Crystal  Space group  Case  Functional  Remark  Result
Mg3Y4Co2  P2/m, no. 10  -  DFT (r2SCAN)  -  E_form -0.1 eV per atom
Nb2CuSi2  Immm, no. 71  (100) face, slab thickness = 5.5 Å  WC  -  workfunction 4.2 eV
PbMnBr4  P2/m, no. 10  -  r²SCAN+D3(BJ)  -  largest atomic spin magnetic moment 4.627 Bohr magnetons
In5NAs3Sb  R3m, no. 160  Si dopant on a Sb site, 1-in-4 replacement  DFT (r2SCAN)  -  length of lattice vector a 4.200 Å; c 52.15 Å; ⟨d_NN⟩ (dopant site, 4-fold coordination) 2.553 Å; relative change in volume per atom -1.573 %
alpha-quartz GeO2  P3121, no. 152  Zn dopant on a Ge site, 1-in-9 replacement  DFT-LDA  -  total spin moment m_s of the cell 2 Bohr magnetons; largest atomic spin magnetic moment 0.285 Bohr magnetons
ordered In0.5Ga0.5AlBSb3  P1, no. 1  -  DFT (r2SCAN)  -  mean separation ⟨d⟩ between indium and its 4 closest neighbors 2.749 Å
GeBi2Se4  R3m  -  DFT-LDA  -  cell volume per atom 25 Å³ per atom
Li2CoGeS4  Pc  Te substituting for S (site 1 of 4), 1 in 16  SevenNet-l3i5 (machine-learned potential)  -  energy of substitution 0.9 eV
4H-BaRuO3  -  -  DFT (PBEsol)  -  DOS within ~0.4 eV of E_F 0.607 states/eV per atom
TiAl  Pmma, no. 51  (010) face, slab thickness = 17.4 Å  DFT (r2SCAN)  -  DOS within ~0.2 eV of E_F 0.976 states/eV per atom
ZrTaC2  P3m1, no. 156  neutral antisite Zr on the Ta sublattice (site 1 of 3), 36-atom supercell  DFT (PBEsol)  -  DOS within ~0.4 eV of E_F 0.265 states/eV per atom
FeAu4  -  (101) thin film, approximately 8 Å thick, {551} in cubic notation, with mercury replacing the outermost gold  DFT (r2SCAN)  -  DOS within ~0.2 eV of E_F 0.452 states/eV per atom; spin polarization near E_F -33.19 %; largest atomic spin magnetic moment 3.189 Bohr magnetons
TlSe-type In0.5Ga0.5Te  -  Sn dopant on an In site, 1-in-8 replacement  MACE-MPA-0 (machine-learned potential)  doubtful: the cell's symmetry or starting geometry may have kept it from a lower structure  energy of substitution 0.3 eV
CaTi2O4-type MgAl2O4  -  Ni dopant on a Mg site, 1-in-6 replacement  hybrid DFT (HSE06)  -  energy of substitution 3.1 eV
Y3CuGeSe7  P63, no. 173  Si dopant on a Ge site, 1-in-4 replacement  hybrid DFT (HSE06)  -  calculated largest energy gap near the Fermi level 2.190 eV; calculated ε(lowest unoccupied) − ε(highest occupied) 2.190 eV
CaMnRuSi2  I-4m2  -  DFT (PBEsol)  -  elastic modulus C13 83.56 GPa; elastic modulus C33 189.3 GPa; elastic modulus C44 74.01 GPa; largest atomic spin magnetic moment 2.386 Bohr magnetons; Poisson's ratio (Voigt–Reuss–Hill average) 0.272; speed of sound (longitudinal, polycrystalline) 6.309 km/s
BaPdO3  P63mc, no. 186  (11-20) face, slab thickness = 8.5 Å  DFT (r2SCAN)  -  electron affinity (EA) 3.9 eV
La3Cu2Sn2  Immm, no. 71  (100) face, slab thickness = 6.6 Å  r²SCAN+D3(BJ)-ATM  -  DOS within ~0.2 eV of E_F 0.926 states/eV per atom; largest atomic spin magnetic moment 0.382 Bohr magnetons
SrCaGe  P4/nmm, no. 129  -  MACE-MPA-0 (machine-learned potential)  -  modulus of rigidity (Hill average) 22.20 GPa; Hill Young's modulus E_H 55.70 GPa; elastic modulus C11 68.57 GPa; elastic modulus C12 16.26 GPa; elastic modulus C13 27.53 GPa; elastic modulus C33 60.77 GPa
Ag2CuPS4  I-4, no. 82  (100) face, slab thickness = 13.8 Å  HSE03  -  calculated VBM–CBM gap 2.4 eV
MgLaGa2Al  I-4m2, no. 119  (100) face, slab thickness = 6.5 Å  hybrid DFT (HSE06)  doubtful: it includes the strain energy of another functional's geometry  γ_surf 1.2 J/m^2
ScCoZn  P31m, no. 157  neutral Sc-site vacancy, 27-atom supercell  hybrid DFT (HSE06)  -  DOS within ~0.4 eV of E_F 0.402 states/eV per atom; spin polarization near E_F -0.17 %; total spin moment m_s of the cell 11.31 Bohr magnetons; largest atomic spin magnetic moment 1.992 Bohr magnetons
Ru3CoNi2Al6  I4/mmm, no. 139  neutral antisite Al on the Ru sublattice (site 2 of 2), 24-atom supercell  r²SCAN-L  -  DOS within ~0.4 eV of E_F 0.362 states/eV per atom
ZrAgAl  P-6m2  -  SevenNet-0 (machine-learned potential)  doubtful: it relaxed to a cell whose proportions differ from the given one's by over 8%  min. optical phonon freq. at Γ (imag. as negative) 82.14 1/cm